Calculated properties

formula  symmetry  case  theory  result
I₂Mg₂Se  -  sheet  r2SCAN+D3(BJ)-ATM  electron affinity 3.2 eV
BaOsP₂Rh  I-4m2, #119  -  r²SCAN  lattice constant a 3.993 Å; lattice constant c 12.59 Å; density 8.148 g/cm³; mean distance to the nearest neighbour 2.551 Å; mean distance from Os to its 4 nearest neighbours 2.333 Å